Simulation summary

BaSr2IrO6 (barium strontium iridium oxide) in C2/m by PBEsol → magnetic moment per atom 0.29 Bohr magnetons per atom
MnCu4S5 in I-4 by PBEsol → magnetic moment per atom 0.10 Bohr magnetons per atom
ScMnRuSi2 (scandium manganese ruthenium silicide) in I-4m2 by HSE06 → magnetic moment per atom 0.60 Bohr magnetons per atom
Fe3Ir intermetallic, (100)-oriented film, approximately 8 Å in thickness, {0001}-oriented in the parent hexagonal frame, manganese in place of the outermost iron by PBEsol (remark: doubtful) → magnetic moment per atom 0.10 Bohr magnetons per atom
Mn2FeGe (manganese iron germanide), (110)-oriented film, ~8 Å thick by PBEsol (remark: doubtful) → magnetic moment per atom 0.82 Bohr magnetons per atom
L21 Co2GaV(110) slab, 6.0 Å slab by PBEsol → magnetic moment per atom 0.01 Bohr magnetons per atom
FePd3Au intermetallic in C2/c, (001) surface, 4.5 Å slab by r2SCAN → magnetic moment per atom 0.86 Bohr magnetons per atom
GdPdSb (gadolinium palladium antimonide), (10-10)-oriented film, ~8 Å thick by PBEsol+U+SOC → magnetic moment per atom 2.34 Bohr magnetons per atom
CoRhF6 (cobalt rhodium fluoride) in R-3 by r²SCAN+rVV10 → magnetic moment per atom 0.50 Bohr magnetons per atom
Co3In2O8 (cobalt indium oxide) in C2/m by r²SCAN+rVV10 → magnetic moment per atom 0.08 Bohr magnetons per atom
Na2IrO4 in C2/m by TASK → magnetic moment per atom 0.14 Bohr magnetons per atom
NpSeO5 in P21/m by rVV10+U → magnetic moment per atom 0.14 Bohr magnetons per atom
Ni3Cu4 intermetallic in C2/m, (001) surface, 10.4 Å slab by r2SCAN → magnetic moment per atom 0.23 Bohr magnetons per atom
F2OPu2S in P-4m2 by HSE06 → magnetic moment per atom 1.67 Bohr magnetons per atom
RuCoCu intermetallic in P-3m1, (10-10) surface, 4.5 Å slab by HSE12 (remark: doubtful: the run may have ended in a false, metastable or unconverged electronic or spin state) → magnetic moment per atom 0.96 Bohr magnetons per atom
Fe3Sn in P63/mmc, (10-10) surface, 4.6 Å film by r2SCAN → magnetic moment per atom 1.98 Bohr magnetons per atom
FeNi2 intermetallic in I4/mmm, (110) surface, 8.7 Å slab by LDA → magnetic moment per atom 1.29 Bohr magnetons per atom
FeCo3Ni3 intermetallic in P6_3/m by r2SCAN → magnetic moment per atom 1.46 Bohr magnetons per atom
Cl2F4MoNa2 in C2/m by HSE06 → magnetic moment per atom 0.22 Bohr magnetons per atom
vanadium diselenide (VSe2) in P6_3/mmc by r²SCAN+D3(BJ) → magnetic moment per atom 0.34 Bohr magnetons per atom
Ag3AuIn3Ni2Pd6 in Cm by r2SCAN → magnetic moment per atom 0.19 Bohr magnetons per atom
Pt4Ni5 intermetallic in I4/mmm, (100) surface, 7.8 Å slab by PBEsol → magnetic moment per atom 0.58 Bohr magnetons per atom
FePd2Au intermetallic in P4/mmm by rMS-RPBEl → magnetic moment per atom 0.95 Bohr magnetons per atom
CCrNZr(11-20) slab in R3m, 6.3 Å slab by LDA (remark: not the ground state) → magnetic moment per atom 0.22 Bohr magnetons per atom
Ir4Co intermetallic in R-3m by r2SCAN → magnetic moment per atom 0.42 Bohr magnetons per atom
CrISe in P2_1/m, free-standing 2D crystal, 1-layer by HSE06 → magnetic moment per atom 1.00 Bohr magnetons per atom
LaY2IrO7 in Cmcm by r²SCAN+rVV10 → magnetic moment per atom 0.18 Bohr magnetons per atom
Cu3GeO4, (010)-oriented film, roughly 11 angstroms thick, using the ordered phase's crystallographic axes, outermost oxygen atoms replaced by selenium by HSE12s → magnetic moment per atom 0.08 Bohr magnetons per atom
MnFe2Ni intermetallic in P3m1, (11-20) surface, 6.1 Å slab by PBEsol (remark: doubtful) → magnetic moment per atom 1.87 Bohr magnetons per atom
orthorhombic CoGeMn(010) slab, 7.4 Å slab by HSEsol → magnetic moment per atom 1.78 Bohr magnetons per atom
UNi2Sn in Fm-3m, (110) surface, 9.0 Å film by PBEsol → magnetic moment per atom 0.38 Bohr magnetons per atom
ordered Ba0.5Sr0.5Au2, (100)-oriented film, film thickness ca. 7 Å, Miller–Bravais indices {11-20} in the hexagonal parent, Ni substitution at the outermost Au positions by HSE06 → magnetic moment per atom 0.36 Bohr magnetons per atom